Crystal; Space group; Case; Theory; Energy relative to the unstrained structure [meV per atom]; avg. in-plane stress (+ = tension) [GPa]
MgIn2GeN4; I-42m; -0.5% (100) biaxial strain; DFT (r2SCAN); 0.409; -0.969